First-principles data

CuCd5 (P4/mmm) | PET-OMat-S (machine-learned potential) | elastic constant C11: 59.49 GPa | elastic constant C12: 50.03 GPa | elastic constant C13: 43.56 GPa | elastic constant C33: 53.72 GPa | elastic constant C44: -1.78 GPa | highest zone-centre vibration of the computed cell: 145.2 cm⁻¹
BaScN3 (Pm-3m) | PET-MAD-S 1.6 (machine-learned potential) | elastic constant C11: 232.8 GPa | elastic constant C12: 35.07 GPa | elastic constant C44: -8.74 GPa | highest zone-centre vibration of the computed cell: 546.1 cm⁻¹
Ac2H2ClFI2 (No. 160), 1 + 1 superlattice | PET-MAD-S 1.6+D3(BJ) (machine-learned potential) | elastic constant C11: 92.75 GPa | elastic constant C12: 30.95 GPa | elastic constant C13: 15.84 GPa | elastic constant C33: 55.15 GPa | elastic constant C44: 7.68 GPa
Mn2CoIrPt4 (P4/mmm), 1 + 1 superlattice | PBEsol | elastic constant C11: 350.0 GPa | elastic constant C12: 204.9 GPa | elastic constant C13: 177.5 GPa | elastic constant C33: 363.1 GPa | elastic constant C44: 151.0 GPa | Poisson's ratio (Hill average): 0.284